Simulation summary

When subsurface interstitial P under the Si-terminated MnP-type RhSi(011) surface (axes b < a < c, 1.3 P atoms/nm², most stable site 2.15 to 4.3 Å deep) is calculated with rev-vdW-DF2 (remark: a whole plane shifted sideways, so it may depend on the slab's size; metastable, as a structure with a displaced host atom lies lower), the lowest of the three vibrational frequencies of P (host atoms fixed) is 259 cm-1, the P local vibrational mode (LVM) frequency, middle of three, host frozen is 311 cm-1 and the P vibrational frequency (highest of three modes, frozen lattice) is 422 cm-1.